First-principles data

formula  system  theory  remark  complement of the specularity parameter, 1 - p (0 for specular scattering)  surface-scattering contribution to the resistivity–thickness product per surface, thick-film limit, averaged over current directions [μΩ cm nm]  Δρ·d per surface, thick-film limit, I ∥ [01-1] [μΩ cm nm]  Δρ·d per surface, thick-film limit, I ∥ [4-3-3] [μΩ cm nm]  surface diffuseness 1 − p of the unrelaxed structure (0 = fully specular)  thickness-normalised excess resistivity Δρ·d for one surface of a thick film, 100% diffuse scattering [μΩ cm nm]
fcc Ir(322) with a flat, clean surface  primitive surface cell  r2SCAN + Boltzmann transport  this method missed its lab check  0.753  4.73  3.76  5.70  0.737  6.28